{"formula": "Cs2P2Se6", "sg": "Immm", "xc": "r²SCAN+rVV10", "Cs root mean square displacement (1D RMSD) at 298 K [angstrom]": 0.170, "P root mean square displacement (1D RMSD) at 298 K [angstrom]": 0.150, "Se root mean square displacement (1D RMSD) at 298 K [angstrom]": 0.169}